When the spinel MnFe2O4(100) surface is calculated with r2SCAN+U+rVV10, the ionization energy is 5.2 eV.